Crystal	Symmetry	System	Theory	Calculated bandgap [eV]	experiment
C6N6O3	P21	-	HSE06+D3(BJ)	3.8	-
Gd2CuO4	I4/mmm	-	HSE03	0.0	optical gap 1.36 eV
Ge4SeTe3	Cm	-1.2% biaxial strain in the (001) plane	HSE12	0.8	-
MgZr2Pt9	P4/mmm	(110) in-plane biaxial strain of +2%, no out-of-plane cell relaxation	HSE06	0.0	-